Computed values

PBEsol predicts that Sc at the Σ19 (116)[1-10] symmetric tilt grain boundary in bcc Mo (1.63 solute atoms per nm²) (remark: the same calculation in r2SCAN missed its lab check) has a most negative segregation energy among the sites, from the most stable site in bulk Mo (negative = attractive) of -1.25 eV.